{"compound": "β-Ga2O3", "space_group": "C2/m", "system": "N on O's site next to Zn on Ga's site, charge +2, spin 1, on the Ga site with 4 O at a mean 1.84 Å and the O site with 3 Ga at a mean 1.91 Å, about C1 symmetry, nucleus: Zn with 3 O at 1.85 to 1.91 Å and 1 N at 2.20 Å, part of the defect, 2.2 Å from the atom with the most spin", "method": "DD-PBE0 on HSE06 geometries", "remark": "the ground state is unsure", "eQV_zz/h (⁶⁷Zn) [MHz]": 53.6, "local spin population from Voronoi analysis [electrons]": 0.041}
{"compound": "sapphire (Al2O3)", "system": "calcium–zinc complex (Ca_Al–Zn_Al), charge -1, spin 1/2, about C1 symmetry, nucleus: Zn with 5 O at 1.90 to 2.25 Å, part of the defect, 2.33 Å from the atom with the most spin", "method": "DD-PBE0 on HSE06 geometries", "eQV_zz/h (⁶⁷Zn) [MHz]": 20.6, "local spin population from Voronoi analysis [electrons]": 0.004}
{"compound": "ZnO", "system": "sodium–sulfur complex (Na_Zn–S_O), charge 0, spin 1/2, about C3v symmetry, nucleus: Zn with 4 O at 1.98 Å, 3.15 Å from the atom with the most spin", "method": "HSE06 hybrid DFT", "remark": "this charge is never the stable one", "eQV_zz/h (⁶⁷Zn) [MHz]": 1.83, "ηQ": 0.00, "local spin population from Voronoi analysis [electrons]": 0.000, "s-orbital spin population in the atom's PAW sphere [electrons]": -0.002, "atomic p spin population ρp (PAW sphere) [electrons]": -0.002, "integrated d spin density inside the atomic PAW sphere [electrons]": 0.001}
{"compound": "InGaZnO4", "space_group": "P2/m, monoclinic", "system": "lithium–tungsten complex (Li_Zn–W_In), Ga and Zn ordered in rows, charge 0, spin 1, on the In site with 6 O at a mean 2.19 Å, about C1 symmetry, nucleus: Zn with 4 O at 1.96 to 2.03 Å, 3.55 Å from the atom with the most spin", "method": "r2SCAN on HSE06 geometries", "remark": "sensitive to the k-mesh", "eQV_zz/h (⁶⁷Zn) [MHz]": 6.75, "local spin population from Voronoi analysis [electrons]": 0.003}
{"compound": "rutile SnO2", "system": "fluorine–zinc complex (F_O–Zn_Sn), charge 0, spin 1/2, about Cs symmetry, nucleus: Zn with 4 O at 1.97 to 2.08 Å, part of the defect, 2.3 Å from the atom with the most spin", "method": "r2SCAN on HSE06 geometries", "eQV_zz/h (⁶⁷Zn) [MHz]": 21.8, "local spin population from Voronoi analysis [electrons]": -0.004}
{"compound": "AlN", "system": "lithium–zinc complex (Li_Al–Zn_Al), charge -1, spin 1, about Cs symmetry, nucleus: Zn with 4 N at 1.98 to 2.04 Å, part of the defect, 3.16 Å from the atom with the most spin", "method": "DD-PBE0 on HSE06 geometries", "eQV_zz/h (⁶⁷Zn) [MHz]": 13.2, "local spin population from Voronoi analysis [electrons]": 0.018}